Computed values

When YMnAsO (space group I4mm) is calculated with r²SCAN+rVV10, the lattice mismatch strain with Fe(001) for the best simple match that retains symmetry is 1.3 %.